Calculated properties

r2SCAN+rVV10 run on a free-standing (001) film of 2 cation layers cut from monoclinic (P21/c) HfO2, with 2 H2O taken up on each face per 26 Å² cell (remark: not checked against measurements) finished: mean bond length in cation layer 1 (counted from the surface, mean of both faces) = 2.130 Å
r2SCAN+rVV10 run on freestanding Hf0.5Zr0.5O2 membrane with (112) faces and 6 cation layers, derived from the tetragonal P42/nmc polymorph, bare slab with cations ordered in alternating Hf and Zr planes, Miller indices for a 3.6 × 3.6 × 5.2 Å cell (remark: not checked against measurements; the film left that phase as it relaxed, and what it became depends on the search) finished: mean bond length in cation layer 1 (counted from the surface, mean of both faces) = 2.067 Å, mean bond length in cation layer 2 (counted from the surface, mean of both faces) = 2.130 Å, mean bond length in cation layer 3 (counted from the surface, mean of both faces) = 2.134 Å
r2SCAN+rVV10 run on a free-standing (111) film of 5 cation layers cut from polar orthorhombic (Pca21) ZrO2, polar axis c, with 4 × (O added as a peroxide) on each face per 46 Å² cell (remark: not checked against measurements) finished: mean bond length in cation layer 1 (counted from the polarization's positive face) = 2.160 Å, mean bond length in cation layer 2 (counted from the polarization's positive face) = 2.135 Å, mean bond length in cation layer 3 (counted from the polarization's positive face) = 2.136 Å, mean bond length in cation layer 4 (counted from the polarization's positive face) = 2.128 Å, mean bond length in cation layer 5 (counted from the polarization's positive face) = 2.162 Å
r2SCAN+rVV10 run on unsupported (0001) slab of corundum-type α-Ga2O3 (space group R-3c) containing 10 cation layers, indices in the a, b, c = 5.0, 5.0, 13.4 Å setting, adsorbate-free (remark: not checked against measurements) finished: mean bond length in cation layer 1 (counted from the surface, mean of both faces) = 1.891 Å, mean bond length in cation layer 2 (counted from the surface, mean of both faces) = 1.988 Å, mean bond length in cation layer 3 (counted from the surface, mean of both faces) = 1.988 Å, mean bond length in cation layer 4 (counted from the surface, mean of both faces) = 1.983 Å, mean bond length in cation layer 5 (counted from the surface, mean of both faces) = 1.984 Å
r2SCAN+rVV10 run on a free-standing (100) film of 8 cation layers cut from anatase (I41/amd) TiO2, in-plane lattice relaxed, with areas as cut, bare (remark: not checked against measurements) finished: mean bond length in cation layer 1 (counted from the surface, mean of both faces) = 1.878 Å, mean bond length in cation layer 2 (counted from the surface, mean of both faces) = 1.945 Å, mean bond length in cation layer 3 (counted from the surface, mean of both faces) = 1.932 Å, mean bond length in cation layer 4 (counted from the surface, mean of both faces) = 1.942 Å
r2SCAN+rVV10 run on free-standing (110) film of 12 cation layers cut from zinc blende (F-43m) AlN, indices in the a, b, c = 4.4, 4.4, 4.4 Å setting, adsorbate-free (remark: not checked against measurements) finished: mean bond length in cation layer 1 (counted from the surface, mean of both faces) = 1.801 Å, mean bond length in cation layer 2 (counted from the surface, mean of both faces) = 1.885 Å, mean bond length in cation layer 3 (counted from the surface, mean of both faces) = 1.894 Å, mean bond length in cation layer 4 (counted from the surface, mean of both faces) = 1.889 Å, mean bond length in cation layer 5 (counted from the surface, mean of both faces) = 1.889 Å, mean bond length in cation layer 6 (counted from the surface, mean of both faces) = 1.889 Å
r2SCAN+rVV10 run on a free-standing (100) film of 3 cation layers cut from θ (C2/m) Al2O3, indexed on a 11.8 × 2.9 × 5.6 Å cell, bare (remark: not checked against measurements) finished: mean bond length in cation layer 1 (counted from the face with the higher vacuum level) = 1.831 Å, mean bond length in cation layer 2 (counted from the face with the higher vacuum level) = 1.846 Å, mean bond length in cation layer 3 (counted from the face with the higher vacuum level) = 1.840 Å